cubic Y<sub>2</sub>O<sub>3</sub> (space group Ia-3), substitutional potassium on the yttrium site (K<sub>Y</sub>), 8a site, CN = 6 (O), d<sub>avg</sub> = 2.28 Å
functional: r2SCAN with HSE06 band edges + a polaron self-interaction correction
remark: such peaks were too low in GaN
emission peak if radiative (electron capture at charge -1): 3.03 eV

SrZrO<sub>3</sub> with the perovskite structure, biaxially strained (001) film, ε = 0%, Pnma structure, a<sub>pc</sub> ≤ b<sub>pc</sub>, single domain, clamped (constant strain), T = 0 K
functional: PBEsol
remark: not checked against measurements
permittivity between fields of ±1 MV/cm (normal to the film): 37.0
polarization induced by 1 MV/cm (normal to the film): 3.19 μC/cm²
energy density stored at 1 MV/cm (normal to the film): 1.58 J/cm³

B2 ScCu
functional: RPBE + Boltzmann transport with electron-phonon scattering
remark: the same calculation in r2SCAN missed its lab check
phonon-limited resistivity at 295 K: 19.2 μΩ cm
electron mean free path at 295 K, as ρλ over the phonon-limited resistivity: 5.19 nm

a-Si<sub>3</sub>N<sub>4</sub> slab terminated by NH<sub>2</sub> (4.3 nm⁻²) and NH (4.3 nm⁻²), reaction N-H* + MoO2Br2 → N-MoOBr2(OH)*, lateral cell area 1.16 nm², under 10 Pa of gas
functional: transition-state theory on optB88-vdW//r2SCAN+rVV10
remark: r2SCAN+rVV10 missed its lab check on sticking probabilities; a lower path may exist; its edge-sharing tetrahedra may be unusually reactive; one patch of a glass that a learned potential made; the product can fall back, so it assumes a further step that takes 1 s; the product is barely a minimum; the slab has a lower form; with estimated vibrations
log10 of the net rate per site in s⁻¹, ignoring competing reactions (150 °C): -7.1
log10 of the net rate per site in s⁻¹, ignoring competing reactions (250 °C): -6.2
log10 of the net rate per site in s⁻¹, ignoring competing reactions (350 °C): -7.3
log10 of the net rate per site in s⁻¹, ignoring competing reactions (450 °C): -8.1